{"compound": "InIr2Sr2Si", "space_group": "P4mm, #99", "system": "Ba substitutional on Sr (9-fold site), substitution level 1/8", "method": "r²SCAN", "substitutional energy [eV]": 0.2}